formula; symmetry; theory; remark; mixing enthalpy with respect to C2/m MgV2O6 and C2/m MgP2O6 [meV/atom]
MgVPO6; No. 8; PBEsol+U; doubtful: it includes the strain energy of another functional's geometry; 12.31